Computed values

crystal; space group; case; functional; remark; result
Pt2Co3Fe5; P4/mmm, No. 123; -; GGA-PBE; doubtful: it includes the strain energy of another functional's geometry; formation energy -0.03 eV/atom
Cu2ZnSnS3Se; C2; -; SevenNet-l3i5+D3(BJ) (machine-learned potential); -; "transverse elastic wave velocity in the polycrystal 2.038 km s⁻¹; Debye temperature derived from elastic moduli 250.5 K"
Hf2SnSrO6; P4/mmm, No. 123; 4 GPa; GGA-PBEsol; -; calculated direct gap Eg,dir 3.028 eV
BiSbAs2O8; Pm; -; rVV10; -; lowest zone-center optical phonon frequency (negative if imaginary) 36.59 1/cm
TiSi3C4; P3m1, No. 156; -; r²SCAN; -; mean atomic volume 11.0 Å³ per atom
Sr3BaF8; C2/m, No. 12; -; HSE06@PBE; -; calculated bandgap 8.93 eV
antifluorite Be2Si; -; -1% isotropic strain within the (001) plane; SevenNet-l3i5 (machine-learned potential); -; mean atomic volume 12.2 Å³ per atom
ZrS2; P-3m1, No. 164; -; PBE+D3(BJ); -; mean atomic volume 21.8 Å³ per atom
CoRuSi4; R-3m, No. 166; -; GGA-PBEsol; -; "a 3.778 angstrom; unit-cell parameter c 39.57 angstrom; ρ 5.546 g/cm^3; mean distance to the closest neighbouring atom 2.329 angstrom; minimum first-shell distance around Ru 2.418 angstrom; longest Ru–neighbour distance in the first coordination sphere 2.509 angstrom"
CrNb2Hf2N5; I4/mmm, No. 139; -1.2% isotropic strain within the (001) plane; r²SCAN; -; "electronic density of states near the Fermi level (within about 0.2 eV) 0.361 states/eV per atom; spin polarization around the Fermi energy 14.33 %; largest atomic spin magnetic moment 2.918 μB"
ScMg; R-3m, No. 166; -; GGA-PBE; -; mean atomic volume 24.4 Å³ per atom
RbSbCrO4; R-3; -; PBE+U; -; formation energy -1.98 eV/atom
B2NP; Cm, No. 8; -; GGA-PBE; doubtful: it includes the strain energy of another functional's geometry; formation energy -0.33 eV/atom
AlInPAs; P3m1, No. 156; -; HSE; -; calculated direct gap Eg,dir 1.633 eV
In2Li3; R-3m, No. 166; -; r²SCAN; -; electronic density of states near the Fermi level (within about 0.2 eV) 0.199 states/eV per atom
ZrHfO4; P-4m2, No. 115; uniaxial [001] strain of +3.6%, laterally clamped; GW (G0W0@PBE); -; calculated direct gap Eg,dir 6.062 eV
HgMn2Ge; Pmmm, No. 47; -; GGA-PBEsol; -; "electronic density of states near the Fermi level (within about 0.2 eV) 0.761 states/eV per atom; Fermi-surface average of vF 2.834 10⁵ m/s; spin polarization around the Fermi energy -31.25 %; largest atomic spin magnetic moment 2.996 μB"
cubic ReK2Br6; -; +1.2% isotropic strain within the (001) plane; GGA-PBE; not the ground state; net spin moment 0.33 μB per atom
open-framework Si (Si24); Cmcm, No. 63; uniaxial [010] strain of -3.6%, laterally clamped; MACE-MPA-0 (machine-learned potential); -; "energy difference ΔE with respect to the unstrained lattice 15.36 meV/atom; tension-positive uniaxial stress -6.319 GPa"
NiCo2Ru2Si10; R3m, No. 160; uniaxial [0001] strain of +1.5%, laterally clamped; GGA-PBE; -; "mean distance to the closest neighbouring atom 2.365 angstrom; minimum first-shell distance around Ni 2.349 angstrom; longest Ni–neighbour distance in the first coordination sphere 2.399 angstrom"
Mn2SeTe; P-6m2, No. 187; -; GGA-PBE; -; mean atomic volume 21.1 Å³ per atom
Ru2CaPbO6; I-42m, No. 121; -; HSE; -; net spin moment 0.40 μB per atom
WSn3S8; R-3m; -0.8% biaxial strain in the (0001) plane; PET-OMAD-S (machine-learned potential); -; mean atomic volume 22.8 Å³ per atom
In3SbSeTe5; Cm, No. 8; -; GGA-PBE; -; calculated bandgap 0.32 eV